| crystal | symmetry | method | remark | net magnetic moment [μB per atom] |
|---|---|---|---|---|
| orthorhombic TiMoOBr7 | Fmm2 | PBE | - | 0.10 |
| trigonal LaRhTe | P3m1 | r2SCAN | - | 0.00 |
| monoclinic AlOs2O6 | P21/m | r2SCAN | the magnetic order is undecided | 0.09 |
| LiBiS2 | P3m1 | PBE | - | 0.00 |
| triclinic Tl2Pt3SeS3 | P-1 | r²SCAN+rVV10 | - | 0.00 |
| monoclinic H4S3Br2 | C2 | rev-vdW-DF2 | - | 0.00 |
| orthorhombic LaIr2B | Cmcm | r2SCAN | - | 0.00 |
| triclinic Rb3As7 | P1 | r²SCAN+rVV10 | - | 0.00 |
| orthorhombic CsIrO4 | Ima2 | r²SCAN+rVV10 | - | 0.00 |
| Zr2B | P63/mmc | r2SCAN | - | 0.00 |
| Pt2Sn3Sb3 | R-3 | r2SCAN | - | 0.00 |
| cubic Ti3Tl | Pm-3m | r2SCAN | - | 1.21 |
| tetragonal Ca2LaTi2N5 | I4/mmm | r2SCAN | - | 0.00 |
| rhombohedral ScRu2Au3Zn4 | R-3m | r2SCAN | - | 0.00 |
| hexagonal FeGaS3 | P63mc | r2SCAN | - | 0.00 |
| clinopyroxene MgGeO3 | - | PBE | - | 0.00 |
| rhombohedral MgPdCl6 | R3 | r²SCAN+rVV10 | - | 0.00 |
| tetragonal BeF2 | I-4m2 | PBE | - | 0.00 |
| tetragonal Cr2MoO6 | P42/mnm | r²SCAN+rVV10 | - | 0.00 |
| orthorhombic CaY2Ir | Pnma | r2SCAN | - | 0.00 |
| orthorhombic TaAu2 | Immm | r2SCAN | - | 0.00 |
| tetragonal KYCo2O5 | P4/mmm | r²SCAN+U+rVV10 | - | 0.00 |
| Na13Hg5 | I4/m | PBE | - | 0.00 |
| trigonal Cs2LiVCl6 | P-3m1 | r²SCAN+U+rVV10 | - | 0.00 |